DFT results

Task: estimate the the study of doping limits (r2SCAN, against HSE06's band edges) result for YAl₇N₈ (Cm, monoclinic).
Answer: upper limit of the Fermi level under n-type doping, measured down from the CBM -0.07 eV and p-type doping limit relative to the valence band maximum 0.69 eV

Task: estimate the the study of doping limits (r2SCAN, against HSE06's band edges) result for Na₈Mg₉Al₆SiP₁₆ (P1, triclinic).
Answer: upper limit of the Fermi level under n-type doping, measured down from the CBM 0.89 eV, p-type doping limit relative to the valence band maximum 0.86 eV and lower of the n-type and p-type doping limits 0.86 eV

Task: estimate the the study of doping limits (r2SCAN+rVV10, against HSE06's band edges) result for K3VS4 (Pnma).
Answer: upper limit of the Fermi level under n-type doping, measured down from the CBM -0.59 eV

Q: What does the study of doping limits (r2SCAN+rVV10, against HSE06's band edges) give for NbW₂S₅Cl (R3m, rhombohedral)?
A: The upper limit of the Fermi level under n-type doping, measured down from the CBM is 0.87 eV.

Task: estimate the the study of doping limits (r2SCAN+rVV10, against HSE06's band edges) result for HfZrI₈ (P2, monoclinic).
Answer: upper limit of the Fermi level under n-type doping, measured down from the CBM -0.63 eV

Task: estimate the the study of doping limits (r2SCAN+rVV10, against HSE06's band edges) result for In15GaN16 (P-42m).
Answer: upper limit of the Fermi level under n-type doping, measured down from the CBM -3.01 eV and p-type doping limit relative to the valence band maximum 0.19 eV

Q: What does the study of doping limits (r2SCAN+rVV10, against HSE06's band edges) give for Li2MgSnSe4 (Pmn21)?
A: The upper limit of the Fermi level under n-type doping, measured down from the CBM is 0.70 eV, the p-type doping limit relative to the valence band maximum is 0.83 eV and the lower of the n-type and p-type doping limits is 0.70 eV.

Q: What does the study of doping limits (r2SCAN+rVV10, against HSE06's band edges) give for Na₇CuCl₈ (Fm-3m, cubic)?
A: The upper limit of the Fermi level under n-type doping, measured down from the CBM is 3.66 eV.

Q: What does the study of doping limits (r2SCAN, against HSE06's band edges) give for copper vanadium selenide (Cu₃VSe₄) (I-42m, tetragonal)?
A: The upper limit of the Fermi level under n-type doping, measured down from the CBM is -0.17 eV and the p-type doping limit relative to the valence band maximum is 0.25 eV.

Q: What does the study of doping limits (r2SCAN, against HSE06's band edges) give for AgSbSiO₅ (Pnna, orthorhombic)?
A: The upper limit of the Fermi level under n-type doping, measured down from the CBM is 0.96 eV.

Q: What does the study of doping limits (r2SCAN+rVV10, against HSE06's band edges) give for MgZnSe₂ (Pmn2₁, orthorhombic)?
A: The upper limit of the Fermi level under n-type doping, measured down from the CBM is -0.05 eV and the p-type doping limit relative to the valence band maximum is -0.05 eV.

Task: estimate the the study of doping limits (r2SCAN, against HSE06's band edges) result for Ac₂Ti₃O₉ (I4/mcm, tetragonal).
Answer: upper limit of the Fermi level under n-type doping, measured down from the CBM -0.37 eV